Crystal  Space group  Case  Method  Remark  Result
Be-Cu compound Be3Cu  No. 12  (001) slab, 19.3 Å thin film  DFT (PBEsol)  -  density of states within about 0.2 eV of the Fermi energy 0.154 states/eV per atom
PdNiInSb  -  (100) film, about 7 Å thick (on the ordered crystal's own axes)  DFT (PBEsol)  -  density of states within about 0.2 eV of the Fermi energy 0.440 states/eV per atom
Rh-Al compound RhAl3  No. 123  (110) slab, 4.0 Å thin film  DFT (PBE)  -  density of states within about 0.2 eV of the Fermi energy 0.598 states/eV per atom
Ag-In compound AgIn  -  (100) film, roughly 7 angstroms thick, using the ordered phase's crystallographic axes  r2SCAN meta-GGA  -  density of states within about 0.2 eV of the Fermi energy 0.395 states/eV per atom
manganese selenide MnSe  No. 225  (001) slab, 5.1 Å thin film  DFT-LDA  -  density of states within about 0.2 eV of the Fermi energy 0.780 states/eV per atom; spin polarisation in the vicinity of the Fermi level -6.96 %; maximum spin magnetic moment on a single atom 3.645 μ_B
tungsten molybdenum chromium nitride W2MoCrN4  No. 8  (010) slab, 4.2 Å thin film  r2SCAN meta-GGA  -  density of states within about 0.2 eV of the Fermi energy 0.323 states/eV per atom; spin polarisation in the vicinity of the Fermi level -10.03 %; maximum spin magnetic moment on a single atom 1.374 μ_B
hcp Co(10-10) slab  -  6.4 Å thin film  DFT (PBEsol)  -  density of states within about 0.2 eV of the Fermi energy 0.920 states/eV per atom; spin polarisation in the vicinity of the Fermi level -69.43 %; maximum spin magnetic moment on a single atom 1.818 μ_B
gold copper antimonide AuCuSb2  -  (10-10) film, ca. 11 Å thick  DFT (PBEsol)  doubtful  density of states within about 0.2 eV of the Fermi energy 0.316 states/eV per atom
TiN  P63/mmc  -  DFT (PBEsol)  -  density of states within about 0.2 eV of the Fermi energy 0.367 states/eV per atom; mean Fermi speed 4.831 10⁵ m/s
tungsten carbide W6C5  No. 12  (010) slab, 13.7 Å thin film  DFT (PBE)  -  density of states within about 0.2 eV of the Fermi energy 0.448 states/eV per atom
Fe-Co-Zn compound FeCo2Zn  No. 123  (110) slab, 4.0 Å thin film  DFT (PBE)  -  density of states within about 0.2 eV of the Fermi energy 0.922 states/eV per atom; spin polarisation in the vicinity of the Fermi level -68.82 %; maximum spin magnetic moment on a single atom 2.824 μ_B
SnGeSe4  No. 10  sheet, N = 2 layers  DFT-LDA  doubtful  density of states within about 0.2 eV of the Fermi energy 0.151 states/eV per atom
Fe2TeSe(11-20) slab  No. 166  7.3 Å thin film  DFT (PBEsol)  doubtful  density of states within about 0.2 eV of the Fermi energy 1.912 states/eV per atom
C54 TiGe2  Fddd  (010) surface, 10.8 Å film  WC  -  density of states within about 0.2 eV of the Fermi energy 0.530 states/eV per atom
Zr4CN3(11-20) slab  No. 166  4.9 Å thin film  DFT (PBE)  -  density of states within about 0.2 eV of the Fermi energy 0.503 states/eV per atom
V-Mo compound VMo4  No. 69  -  DFT (PBE)  -  density of states within about 0.2 eV of the Fermi energy 0.557 states/eV per atom
sodium cobalt ruthenium oxide Na2CoRuO4  No. 12  (010) slab, 6.1 Å thin film  DFT (PBEsol)  doubtful  density of states within about 0.2 eV of the Fermi energy 0.509 states/eV per atom
titanium sulfide TiS  No. 194  (10-10) slab, 8.5 Å thin film  DFT (PBE)  -  density of states within about 0.2 eV of the Fermi energy 1.226 states/eV per atom
Cu-Ni-Sn compound Cu2NiSn  No. 63  (001) slab, 8.7 Å thin film  AM05  doubtful  density of states within about 0.2 eV of the Fermi energy 0.449 states/eV per atom
4H-Ag(0001) slab  No. 194  4.8 Å thin film  RPBE  doubtful  density of states within about 0.2 eV of the Fermi energy 0.299 states/eV per atom
neodymium rhodium silicide NdRh2Si2  No. 139  (100) slab, 4.1 Å thin film  DFT (PBEsol)  doubtful  density of states within about 0.2 eV of the Fermi energy 0.717 states/eV per atom
fluorite-type NiSi2(111) slab  -  15.5 Å thin film  PW91  -  density of states within about 0.2 eV of the Fermi energy 0.322 states/eV per atom
SnGe4C(11-20) slab  No. 156  7.7 Å thin film  PW91  -  density of states within about 0.2 eV of the Fermi energy 0.327 states/eV per atom
Sr-Au compound SrAu2  No. 191  (11-20) slab, 9.6 Å thin film  WC  -  density of states within about 0.2 eV of the Fermi energy 0.299 states/eV per atom